Calculated properties

DFT (LDA) predicts that IrPd3 [P-6m2] has a density of states at the Fermi level of 1.760 states/eV per atom.